Calculations on Cu2MgO2 (space group I41/amd) with DFT-r2SCAN yield a calculated direct gap E$_g$^dir of 1.21 eV.
Calculations on Rb3AlO3 (space group C2/m) with DFT-HSE06 yield a calculated direct gap E$_g$^dir of 4.29 eV.
Calculations on tetragonal Si$_2$BP (space group No. 122) with r2SCANh yield a calculated direct gap E$_g$^dir of 1.00 eV, a ρ of 2.69 g/cm^3 and a decomposition energy ΔE$_d$ (compound minus competing phases) of 40 meV/atom.
Calculations on monoclinic Zn$_3$TeS$_2$ (space group No. 9) with DFT-HSE06 yield a calculated direct gap E$_g$^dir of 2.50 eV, a ρ of 4.74 g/cm^3 and a decomposition energy ΔE$_d$ (compound minus competing phases) of 41 meV/atom.
With DFT-r2SCAN, we obtain for orthorhombic Ag$_3$AsSe$_4$ (space group No. 31) a calculated direct gap E$_g$^dir of 0.33 eV.
With DFT-HSE06, we obtain for CdCN2 (space group R-3m) a calculated direct gap E$_g$^dir of 3.70 eV.
Calculations on orthorhombic KWSbO$_6$ (space group No. 46) with DFT-HSE06 yield a calculated direct gap E$_g$^dir of 4.67 eV.
Calculations on monoclinic Al$_4$SnO$_8$ (space group No. 12) with DFT-HSE06 yield a calculated direct gap E$_g$^dir of 5.55 eV and a calculated band gap with SOC of 5.47 eV.